OH-terminated monoclinic HfO₂(1̄11) (2.3 terminal and 2.3 bridging OH nm⁻²), reaction [C6H6N]* + HfCl4 → Cl* + [C6H6N]HfCl3 at a full inhibitor layer of aniline (bound by aniline + OH* → C6H6N* + H2O; 4.6 per nm²), less one molecule per cell,, supercell area 1.31 nm², p_gas = 10 Pa by transition-state theory on rev-vdW-DF2//r²SCAN+rVV10 (remark: not checked against measurements; from a constrained structure, not a true saddle; the top may be a constrained point on the way into the layer; with estimated vibrations) => Arrhenius activation energy of the surface reaction starting from the adsorbed state at 250 °C 0.66 eV, base-10 logarithm of the unimolecular rate constant from the adsorbed state in s⁻¹ at 250 °C 6.8, log10(k_−1/s⁻¹) for the reverse step at 250 °C 8.9, log10 of the reaction probability at 250 °C -7.3
amorphous SiO2 with 4.1 OH per nm², reaction O-H* + Cu(hfac)2 → O-Cu(hfac)* + Hhfac (Cu(hfac)2 = bis(hexafluoroacetylacetonato)copper) at a full inhibitor layer of (dimethylamino)trimethylsilane (bound by SiMe3(NMe2) + H* → SiC3H9* + C2H7N; 2.8 per nm²), less one molecule per cell,, 1.45 nm² cell, gas at 10 Pa by transition-state theory on ωB97M-V//r²SCAN+rVV10 (remark: not checked against measurements; an unconfirmed saddle; one patch of a glass that a learned potential made; the slab has a lower form; with estimated vibrations) => Arrhenius activation energy of the surface reaction starting from the adsorbed state at 250 °C 1.12 eV, base-10 logarithm of the unimolecular rate constant from the adsorbed state in s⁻¹ at 250 °C 1.4, log10(k_−1/s⁻¹) for the reverse step at 250 °C 11.6, log10 of the reaction probability at 250 °C -8.4
a-Al₂O₃ (7.2 OH/nm²), reaction O-H* + MoO2(acac)2 → O-MoO2(acac)* + Hacac (MoO2(acac)2 = bis(acetylacetonato)dioxomolybdenum) at a full inhibitor layer of bis(dimethylamino)dimethylsilane (bound by SiMe2(NMe2)2 + H* → SiC4H12N* + C2H7N; 1.8 per nm²), supercell area 1.11 nm², p_gas = 10 Pa by transition-state theory on rev-vdW-DF2//r²SCAN+rVV10 (remark: not checked against measurements; a higher saddle may lie on the way; an unconfirmed saddle; crowded by its periodic images; one patch of a glass that a learned potential made; the slab has a lower form; with estimated vibrations) => Arrhenius activation energy of the surface reaction starting from the adsorbed state at 250 °C 0.93 eV, base-10 logarithm of the unimolecular rate constant from the adsorbed state in s⁻¹ at 250 °C 1.1
bare (111) face of copper, reaction HfCl4 → HfCl4* (between the inhibitors) at a full inhibitor layer of phenylphosphonic acid (bound by PhPO3H2 → PC6H6O3* + ½ H2; 4.7 per nm²), less one molecule per cell,, supercell area 1.48 nm², p_gas = 10 Pa by transition-state theory on optB88-vdW//r²SCAN+rVV10 (remark: not checked against measurements; from a constrained structure, not a true saddle; the inhibitors move aside, over an unknown barrier; the top may be a constrained point on the way into the layer; with estimated vibrations) => Arrhenius activation energy of the surface reaction starting from the adsorbed state at 250 °C 0.43 eV, base-10 logarithm of the unimolecular rate constant from the adsorbed state in s⁻¹ at 250 °C 7.9, log10(k_−1/s⁻¹) for the reverse step at 250 °C -5.2, log10 of the reaction probability at 250 °C -2.6
amorphous WO₃ with 4.1 OH·nm⁻² representing the native oxide on tungsten, following the surface reaction O-H* + MoOCl₄ → O-MoOCl₃* + HCl, reaction MoOCl3* + H2 → MoHOCl2* + HCl, supercell area 1.46 nm², p_gas = 10 Pa by transition-state theory on HSE06-D3(BJ)//r²SCAN+rVV10 (remark: not checked against measurements; one patch of a glass that a learned potential made; the precursor's own reaction is doubtful; the reference surface relaxed to a lower form) => Arrhenius activation energy of the surface reaction starting from the adsorbed state at 250 °C 1.29 eV, base-10 logarithm of the unimolecular rate constant from the adsorbed state in s⁻¹ at 250 °C -2.1, log10(k_−1/s⁻¹) for the reverse step at 250 °C 5.2, Arrhenius activation energy of the gaseous product's desorption step, 250 °C 0.26 eV, log10 of the desorption rate constant of the gaseous product in s⁻¹ at 250 °C 11.9, log10 of the reaction probability at 250 °C -14.7
bare (100) face of TiN, reaction [C6H6N]* + Si2Cl6 → Cl* + [C6H6N]Si(SiCl3)Cl2 at a full inhibitor layer of aniline (bound by aniline → C6H6N* + ½ H2; 4.5 per nm²), supercell area 1.78 nm², p_gas = 10 Pa by transition-state theory on r²SCAN+rVV10 (remark: not checked against measurements; a higher saddle may lie on the way; its electronic state is in doubt; with estimated vibrations) => Arrhenius activation energy of the surface reaction starting from the adsorbed state at 400 °C 2.51 eV, log10 of the prefactor of the reaction from the adsorbed state in s⁻¹ at 400 °C 11.8, base-10 logarithm of the unimolecular rate constant from the adsorbed state in s⁻¹ at 400 °C -7.1
bare (110) face of molybdenum, reaction C3H8N* + H2 → NMe3 + H* at a full inhibitor layer of trimethylamine (bound by NMe3 → C3H8N* + ½ H2; 3.3 per nm²), supercell area 1.54 nm², p_gas = 10 Pa by transition-state theory on r²SCAN+rVV10 (remark: this method missed its lab check on layers' densities and losses; the saddle may be that of another motion) => Arrhenius activation energy of the surface reaction starting from the adsorbed state at 250 °C 0.20 eV, log10 of the prefactor of the reaction from the adsorbed state in s⁻¹ at 250 °C 11.6, base-10 logarithm of the unimolecular rate constant from the adsorbed state in s⁻¹ at 250 °C 9.7, log10(k_−1/s⁻¹) for the reverse step at 250 °C 6.6, log10 of the reaction probability at 250 °C -3.1
bare W(110), reaction AlEt3 → C6H14Al* + H* (by C-H scission; AlEt3 = triethylaluminium) at a full inhibitor layer of butanethiol (bound by BuSH → C4H9S* + ½ H2; 6.1 per nm²), 1.48 nm² cell, gas at 10 Pa by transition-state theory on optB88-vdW//r²SCAN+rVV10 (remark: not checked against measurements; from a constrained structure, not a true saddle; with estimated vibrations) => Arrhenius activation energy of the surface reaction starting from the adsorbed state at 250 °C 3.85 eV, base-10 logarithm of the unimolecular rate constant from the adsorbed state in s⁻¹ at 250 °C -26.9, log10 of the reaction probability at 250 °C -39.0
bare (0001) face of ruthenium, reaction Ru(tmm)(CO)3 → C7H5O3Ru* + H* (by C-H scission; Ru(tmm)(CO)3 = tricarbonyl(trimethylenemethane)ruthenium) at a full inhibitor layer of benzenethiol (bound by PhSH → C6H5S* + ½ H2; 1.9 per nm²), supercell area 1.57 nm², p_gas = 10 Pa by transition-state theory on r²SCAN+rVV10 (remark: not checked against measurements; the inhibitors move aside, over an unknown barrier; the top may be a constrained point on the way into the layer; with estimated vibrations) => Arrhenius activation energy of the surface reaction starting from the adsorbed state at 250 °C 1.04 eV, log10 of the prefactor of the reaction from the adsorbed state in s⁻¹ at 250 °C 12.5, base-10 logarithm of the unimolecular rate constant from the adsorbed state in s⁻¹ at 250 °C 2.4, log10(k_−1/s⁻¹) for the reverse step at 250 °C 4.0, log10 of the reaction probability at 250 °C -10.1
H/Si(100)-(2×1) at one H per dimer atom, reaction Si-H* + Ru(acac)2(CO)2 → Si-Ru(acac)(CO)2* + Hacac (Ru(acac)2(CO)2 = bis(acetylacetonato)dicarbonylruthenium), supercell area 2.36 nm², p_gas = 10 Pa by transition-state theory on rev-vdW-DF2//r²SCAN+rVV10 (remark: this method missed its lab check on sticking probabilities; the saddle may be that of another motion) => Arrhenius activation energy of the surface reaction starting from the adsorbed state at 250 °C 1.45 eV, base-10 logarithm of the unimolecular rate constant from the adsorbed state in s⁻¹ at 250 °C -1.1, log10(k_−1/s⁻¹) for the reverse step at 250 °C -0.3, log10 of the reaction probability at 250 °C -15.6
bare Pnma-NiSi(010) (b < a, c), reaction Ru(EtCp)2 → C14H17Ru* + H* (by C-H scission; Ru(EtCp)2 = bis(ethylcyclopentadienyl)ruthenium) at a full inhibitor layer of butanethiol (bound by BuSH → C4H9S* + H*; 4.4 per nm²), supercell area 1.13 nm², p_gas = 10 Pa by transition-state theory on optB88-vdW//r²SCAN+rVV10 (remark: not checked against measurements; a surface atom is drawn up, over an unknown barrier; from a constrained structure, not a true saddle; the slab has a lower form; with estimated vibrations) => Arrhenius activation energy of the surface reaction starting from the adsorbed state at 250 °C 3.92 eV, base-10 logarithm of the unimolecular rate constant from the adsorbed state in s⁻¹ at 250 °C -24.7, log10 of the reaction probability at 250 °C -33.9
hydroxylated h-La₂O₃(0001) with 10.0 OH nm⁻², reaction O-H* + Hf(NMe2)4 → O-Hf(NMe2)3* + HNMe2 (Hf(NMe2)4 = tetrakis(dimethylamido)hafnium), supercell area 1.20 nm², p_gas = 10 Pa by transition-state theory on rev-vdW-DF2//r²SCAN+rVV10 (remark: this method missed its lab check on sticking probabilities; a lower path may exist; includes a rearrangement of the surface; other bonds change too; the slab has a lower form; the surface has many forms, and lower ones may exist) => Arrhenius activation energy of the surface reaction starting from the adsorbed state at 250 °C 0.05 eV, base-10 logarithm of the unimolecular rate constant from the adsorbed state in s⁻¹ at 250 °C 12.4
Si0.5Ge0.5(100)-(2×1), with one H on each dimer atom, reaction Ge-H* + HfCp(NMe2)3 → Ge-Hf(C5H5)(NMe2)2* + HNMe2 (HfCp(NMe2)3 = (cyclopentadienyl)tris(dimethylamido)hafnium), 1.22 nm² cell, gas at 10 Pa by transition-state theory on ωB97M-V//r²SCAN+rVV10 (remark: r2SCAN+rVV10 missed its lab check on sticking probabilities; one random arrangement of the alloy) => Arrhenius activation energy of the surface reaction starting from the adsorbed state at 250 °C 0.48 eV, base-10 logarithm of the unimolecular rate constant from the adsorbed state in s⁻¹ at 250 °C 7.9, log10(k_−1/s⁻¹) for the reverse step at 250 °C 8.0, log10 of the reaction probability at 250 °C -4.2
disordered RuO2 layer on Ru(0001), with 3.8 OH per nm² (a model of ruthenium's native oxide), reaction O-H* + Ru(EtCp)2 → O-Ru(EtCp)* + EtCpH (Ru(EtCp)2 = bis(ethylcyclopentadienyl)ruthenium) at a full inhibitor layer of bis(dimethylamino)dimethylsilane (bound by SiMe2(NMe2)2 + H* → SiC4H12N* + C2H7N; 1.9 per nm²), less one molecule per cell,, 1.57 nm² cell, gas at 10 Pa by transition-state theory on rev-vdW-DF2//r²SCAN+rVV10 (remark: not checked against measurements; its electronic state is in doubt; one patch of a glass that a learned potential made; with estimated vibrations) => Arrhenius activation energy of the surface reaction starting from the adsorbed state at 250 °C 1.59 eV, base-10 logarithm of the unimolecular rate constant from the adsorbed state in s⁻¹ at 250 °C -2.7, log10(k_−1/s⁻¹) for the reverse step at 250 °C 10.0, log10 of the reaction probability at 250 °C -14.0
bare TaN(100), cubic phase, distorted, reaction HfCp(OMe)3 → C8H13HfO3* + H* (by C-H scission, on the surface's metal atoms; HfCp(OMe)3 = (cyclopentadienyl)trimethoxohafnium), supercell area 1.54 nm², p_gas = 10 Pa by transition-state theory on rev-vdW-DF2//r²SCAN+rVV10 (remark: this method missed its lab check on sticking probabilities; a structure isn't fully relaxed; its electronic state is in doubt; the ideal slab's distortion is peculiar to this cell; with estimated vibrations) => Arrhenius activation energy of the surface reaction starting from the adsorbed state at 250 °C 1.14 eV, base-10 logarithm of the unimolecular rate constant from the adsorbed state in s⁻¹ at 250 °C 1.8, log10(k_−1/s⁻¹) for the reverse step at 250 °C -0.1, log10 of the reaction probability at 250 °C 0.0